Q: What does PBEsol on r2SCAN geometries give for an extra Co atom in amorphous SiO2 (Fermi level at mid-gap) (remark: not checked against measurements; a learned potential made the glass)?
A: The energetically favored charge state is 1 e.

Task: estimate the ωB97M-V/SMD//B3LYP-D4 with 12 explicit outer waters result for the aqueous equilibrium [In(H2O)6]³⁺ + CH4N2O ⇌ [In(CH4N2O)(H2O)5]³⁺ + H2O (ligand, in any protonation state: urea) (remark: this method missed its lab check; the method's mean absolute error on like measurements is 1.8 log units).
Answer: base-10 logarithm of the binding constant K at 25 °C 0.5 and standard reaction Gibbs energy at 25 °C -2.9 kJ/mol

Task: estimate the PBE0-D3(BJ)/SMD//B3LYP-D4 result for H2PO4⁻-promoted Si–O bond hydrolysis of the SiO2 cluster model Si(OSiH3)F2-OSiH3 in water (3 additional explicit water molecules, 1 M etchant, associative mechanism) (remark: this method missed its lab check).
Answer: Gibbs free energy of the product complex relative to the separated reactants at 25 °C 20.8 kJ/mol

Q: What does PBE0-D3(BJ) give for the gas-phase reaction WO(OtBu)4 → WO(OtBu)3 + OtBu (remark: not checked against measurements)?
A: The bond dissociation enthalpy (BDE) at 298 K is 337.1 kJ/mol and the reaction entropy at 298 K and 1 bar is 232 J/(mol K).

Task: estimate the RPBE result for Ir in Fm-3m (in shear on (001) along [110], other stresses relaxed) (remark: not checked against measurements; in r2SCAN an instability sets in before the peak).
Answer: critical engineering shear strain at the stress peak 17.5 %

Task: estimate the PBEsol ΔSCF on HSE06 geometries result for a C atom (bonded to 3 Si at 1.79 to 1.80 Å; 0.0 Å from the defect's centre; 0.7 Å into the 4H-SiC from the interface) at a C dangling bond (backed by three Si) (charge -1; 0.7 Å into the 4H-SiC from the interface) in a stack of nitrided SiO2/4H-SiC(11-20) (remark: atoms' shifts narrowly missed their lab check; one small model of the interface).
Answer: C 1s core-level shift (CLS) referenced to the same atom in the defect-free cell -2.29 eV, C 1s chemical shift due to initial-state effects, relative to the same atom in the defect-free system -1.86 eV and C 1s ΔBE, final-state part (with defect minus without, same atom) -0.43 eV

Q: What does ωB97M-V/C-PCM//B3LYP-D4 give for the aqueous cleavage of the Sn-O bond of Sn(OH)3-OSn(OH)3 (a cluster model of SnO2) by F⁻ (no further explicit waters, etchant at 1 mol/L, a path on which the metal first binds the new group) (remark: this method missed its lab check; the metal has fewer neighbors than in many solids, so may react far more easily than its film; the metal may hold too few waters; with so few waters the separated reactants lie too high, so the etchant seems too reactive; ωB97M-V's barriers on metals are below measured ones; forms with a further bridge, which can be much lower, were left out)?
A: The Gibbs energy of activation at 25 °C taken as the largest increase from the reactants or any preceding minimum is 119.2 kJ/mol and the log10 of the Eyring rate constant per bond (s⁻¹) at 25 °C and 1 M etchant is -8.1.

Task: estimate the PBEsol ΔSCF on r2SCAN+rVV10 geometries result for a C atom (in C5H2F6O2; bonded to O and 2 C, and to C of the surface) of reacted hexafluoroacetylacetone (enol) (turned into C6H5F6O2 (with CH3 from the slab, on Si)) on α-cristobalite SiO2(101) with OSiMe3 and OH coverages of 2.4 and 2.4 nm⁻² (adsorbate coverage of 0.61 per nm²) (remark: not checked against measurements; one of several forms of this termination; other products may be lower).
Answer: chemical shift in C 1s binding energy against C bonded to O and 2 C in gaseous 1,1,1,5,5,5-hexafluoro-2,4-pentanedione (bonds of 1.31, 1.36 and 1.52 Å to heavy atoms) -1.93 eV

Q: What does ωB97M-V//ωB97X-D3(BJ) give for the gas-phase DI process e⁻ + AsO(OH)2 → 2e⁻ + AsO(OH)⁺ + OH (remark: not checked against measurements)?
A: The thermochemical threshold at 0 K is 11.98 eV.

Q: What does r²SCAN give for a C–O defect pair (C_N–O_N) in β-N4Si3 (lowest-energy configuration for each charge state) (remark: not checked against measurements)?
A: The lowest principal value of the force dipole tensor at defect charge q = 0 (positive when it dilates the crystal) is -1.7 eV, the intermediate principal elastic dipole component, charge 0 (sign convention: positive = expansive) is 5.6 eV and the largest principal value of the elastic dipole tensor in charge state 0 (positive for lattice expansion) is 6.4 eV.

Task: estimate the r²SCAN result for an In atom (bonded to 5 O; 3.38 Å from the defect) at an O vacancy (charge 0; the missing O was bonded to 2 In and 1 Ga; nearest metals In at 1.5 Å, Ga at 1.9 Å, Zn at 3.0 Å, In at 3.1 Å and Ga at 3.4 Å) in low-density amorphous InGaZnO4 (4.75 g/cm³) (remark: not checked against measurements; a learned potential made the glass; includes a lasting rearrangement of the glass; with the core hole its sign may differ).
Answer: initial-state indium 1s core-electron binding energy minus its mean value in the film without defects -0.19 eV and initial-state In 1s core-level binding energy shift relative to the same atom in the defect-free structure -0.23 eV

Q: What does PBEsol ΔSCF on r2SCAN+rVV10 geometries give for a C atom (in C6H19AlN3; bonded to 3 H and N; C-N 1.45 Å; one of 4 alike) of reacted Al(NMe2)3 (turned into C6H19AlN3 (with H from the slab, on Si)) on H-covered Si(100)-p(2×1) with all dimers doubly occupied (one H per dimer Si) (adsorbate coverage of 0.85 per nm²) (remark: its lab check passed, but had no case like this; other products may be lower)?
A: The binding energy E_b of the carbon 1s level with respect to the vacuum level of the surface without adsorbates (calibrated to one measured line) is 290.15 eV.

Q: What does r2SCAN-D4//ωB97X-D3(BJ) give for the gas-phase silylation Ni(CH2CHCH2)Cp + Si2H6 → Ni(SiH3)Cp + SiH3CH2CHCH2 (remark: not checked against measurements)?
A: The 298 K reaction enthalpy is 104.4 kJ/mol.

Task: estimate the HSE06 on r2SCAN geometries result for an O atom (bonded to 2 Ga and 2 Zn at 1.84 to 2.44 Å) in amorphous In-Ga-Zn oxide (In:Ga:Zn = 1:2:1) (defect-free, quenched sample 1) (remark: such values missed their lab check; a learned potential made the glass).
Answer: NQCC C_Q for ¹⁷O 4.10 MHz

Q: What does r2SCAN+rVV10 give for a surface Mo atom (bonded to 10 Mo, and to Sn of the adsorbate; level with the adsorbate-free surface's top heavy atom) beside reacted Sn(NMe2)4 (split into C4H12N2Sn (on Mo) and 2 × C2H6N (on Mo)) on adsorbate-free Mo(110) (adsorbate coverage of 0.89 per nm²) (remark: other products may be lower)?
A: The lower end of the Mo–Mo bond-length range is 2.66 Å, the Mo-Mo bond length (max) is 3.23 Å and the Mo–Sn(ads) bond length is 2.67 Å.

Q: What does r2SCAN+rVV10 give for the reaction Si-H + HF → Si-F + H2 of one molecule with one Si-H bond in hydrogenated silicon-rich silicon nitride (SRN, a-SiN:H, H atomic fraction 13%) represented by Si52N56H16 (one 1.49 Å bond chosen for a low-energy final state, first coordination shell 1 H + 3 N around the attacked Si and 1 Si around the leaving H) (remark: this method missed its lab check on reaction energies; the glass is a bond-switching model)?
A: The reaction energy (relative to the gas-phase molecule and pristine glass, by-product in the gas phase, negative if exothermic) is -1.63 eV.

Task: estimate the optB88-vdW on rev-vdW-DF2 geometries result for an ordered monolayer of the phosphonic acid C11H26NO3P (R-PO(OH)2 → RPO3H* + H*, R = 11-aminoundecyl, H* on a surface anion) on bare Cu2O(111) (remark: this kind of calculation missed its lab check; a non-stoichiometric surface may be more stable; at one density or more, not every molecule is bonded to the surface; at one density or more, protons moved, so the layer isn't quite the equation's product; at one density or more, includes a rearrangement of the surface).
Answer: optimal packing density in terms of energy per molecule, comparing 3.23 and 4.84 3.23 molecules/nm²

Q: What does transition-state theory on r2SCAN+rVV10 (no better than guessing on published processes) give for the initial uptake of bis(ethylcyclopentadienyl)ruthenium after the inhibitor diethyl disulfide (100 Pa; a layer with a one-molecule gap in each cell wherever it stays) on uncovered Ru(0001) compared with a SiOCH surrogate, methylated amorphous SiO2 carrying 2.8 Si-bound CH3 and 1.4 OH per nm² (at 10 Pa precursor) (remark: this method missed its lab check on sticking probabilities; first steps on ideal surfaces, not a film's selectivity; one patch of a glass that a learned potential made; the slab may have a lower form; this approach missed its lab check on selectivity; uptake on Ru(0001) is rough; uptake on SiOCH may be too high)?
A: The orders of magnitude by which uptake on Ru(0001) is faster than on SiOCH at 250 °C is 18.6 and the orders of magnitude by which uptake on Ru(0001) is faster than on SiOCH at 350 °C is 15.6.

Q: What does optB88-vdW//rev-vdW-DF2 give for CH3CHCHC adsorbed on Si-terminated Mo3Si(110) (remark: the same calculation in rev-vdW-DF2 missed its lab check)?
A: The formation energy relative to CH4(g) and H2(g) is 3.47 eV.

Task: estimate the r²SCAN result for Pca2₁ ZrO2 with Sc on 6.25% and Mo on 3.12% of the cation sites (mechanically free, single Zr29Sc2MoO64 SQS, monodomain, long axis as 1, polarization as 3, sign of P taken from the fluorite reference) (remark: not checked against measurements).
Answer: C44 83 GPa, C55 73 GPa and C66 113 GPa

Task: estimate the RPBE result for the fcc Cu Σ13 (320)[001] symmetric tilt GB with Cl at the boundary (solute concentration per unit boundary area: 1.45 nm⁻²) (remark: the same calculation in r2SCAN missed its lab check).
Answer: segregation energy at the most favorable segregation site, referenced to the lowest-energy bulk Cu site (negative means segregation is favorable) -0.85 eV

Task: estimate the B2GP-PLYP-D3(BJ)//ωB97X-D3(BJ) result for the gas-phase DEA channel W(CO)(PH3) + e⁻ → W(PH3)⁻ (rearranged) + CO (remark: not checked against measurements).
Answer: thermochemical threshold at 0 K -0.07 eV

Task: estimate the r2SCAN+rVV10 on rescaled r2SCAN geometries result for a N interstitial (N_i) in Ru in P6_3/mmc (most favorable site, N 6-fold coordinated to Ru, μ_N referenced to NH3 consumed and H2 formed) (remark: the same calculation in r2SCAN missed its lab check on heats of solution).
Answer: E_sol (no ZPE) 2.73 eV and heat of solution with the ZPE correction calculated in r2SCAN 2.30 eV

Task: estimate the ωB97M-V without VV10//ωB97X-D3(BJ) result for gaseous S2Cl2 (name: disulfur dichloride) (remark: not checked against measurements).
Answer: α_iso (static, electronic) 11.2 Å^3

Q: What does RPBE give for the hcp Ru(0001) / C40 NbSi2(0001) junction (listed bottom to top, 3:1 surface-cell match, strain ≤ 1.2%, close-packed rows parallel) (remark: the same calculation in r2SCAN missed its lab check; an idealized interface; a lower structure may exist)?
A: The work of adhesion between the lower Ru and the upper NbSi2 is 4.34 J/m2.

Q: What does r2SCAN+rVV10 give for the removal of one surface atom as PtO2(g) on Pt(111) slab, initially bare, with O surface coverage of 11.2 atoms per square nanometre (cell area 0.80 nm²) (remark: not checked against measurements; a rebuilt layer, which a real surface needn't reach; an upper bound)?
A: The ΔE_removal at the most favorable site found, with any ligands drawn from the surface is 3.87 eV.

Q: What does transition-state theory on r2SCAN+rVV10 (no better than guessing on published processes) give for the initial uptake of HfCl4 after the inhibitor (dimethylamino)trimethylsilane (100 Pa; a layer with a one-molecule gap in each cell wherever it stays, which leaves bare HfO2 with none) on bare Cu(111) versus bare amorphous HfO2 (at 10 Pa precursor) (remark: this method missed its lab check on sticking probabilities; first steps on ideal surfaces, not a film's selectivity; one patch of a glass that a learned potential made; the limits are for a further step that takes 1 s or no time; this approach missed its lab check on selectivity; uptake on bare HfO2 may be too high)?
A: The lower limit of log10 of the uptake rate on Cu(111) over that on bare HfO2 (150 °C) is -3.0, the lower limit of log10 of the uptake rate on Cu(111) over that on bare HfO2 (250 °C) is -5.5, the lower limit of log10 of the uptake rate on Cu(111) over that on bare HfO2 (350 °C) is -7.2, the upper limit of log10 of the uptake rate on Cu(111) over that on bare HfO2 (150 °C) is 0.0, the upper limit of log10 of the uptake rate on Cu(111) over that on bare HfO2 (250 °C) is 0.0 and the upper limit of log10 of the uptake rate on Cu(111) over that on bare HfO2 (350 °C) is 0.0.

Q: What does r2SCAN on r2SCAN+rVV10 geometries give for a Cl atom (bonded to 2 Zr of the surface) of the adsorbed product of the step HfCl4 → HfCl3* + Cl* on clean (-111) face of ZrO2 in the monoclinic phase (adsorbate coverage of 0.75 per nm²) (remark: the product may have lower forms)?
A: The ground-state QTAIM charge of Cl is -0.69 e, the atoms-in-molecules (AIM) charge on Cl with the core vacancy present and its charge counted is 0.02 e and the ΔN_Bader of the adsorbate (core-hole state minus ground state, overestimates charge transfer) is 0.23.

Q: What does LDA give for HfO2:Al (Pca2₁, 6.25% cation-site substitution, 1.56% of O sites vacant for charge balance) ((001) layer strained biaxially by -3%, random alloy modelled by a single Hf30Al2O63 SQS, no domain walls, long axis as 1 and polarization direction as 3, fluorite taken as the nonpolar reference) (remark: not checked against measurements)?
A: The C44 is 81 GPa, the C55 is 88 GPa and the C66 is 140 GPa.

Task: estimate the rev-vdW-DF2//r2SCAN+rVV10 result for an inhibitor layer of chlorotrimethylsilane (bound by SiMe3Cl → SiC3H9* + Cl*) on bare TiN(100) (1.78 nm² cell) (remark: r2SCAN+rVV10 missed its lab check on layers' densities and losses; its electronic state is in doubt).
Answer: θ_sat, until sites run out or further molecules gain over 0.5 eV less than the first 2.2 molecules per nm²

Task: estimate the r2SCAN-D4//ωB97X-D3(BJ) result for gaseous MoI4 (name: molybdenum tetraiodide) (remark: not checked against measurements; probably a little low, as the bonds to iodine come out too short).
Answer: vertical EA 2.21 eV and vertical detachment energy of the anion 3.06 eV

Task: estimate the LDA result for Hf0.5Zr0.5O2:Al (Pca2₁, 6.25% cation-site substitution, 1.56% of O sites vacant for charge balance) (mechanically free, single Hf15Zr15Al2O63 SQS, monodomain, long axis as 1, polarization as 3, sign of P taken from the fluorite reference) (remark: not checked against measurements).
Answer: d33 -2.6 pm/V, d31 -2.6 pm/V, d32 -2.3 pm/V, d15 -4.7 pm/V, d24 13.9 pm/V and d33,f piezo coefficient of a clamped thin film (c-axis direction) -4.21 pm/V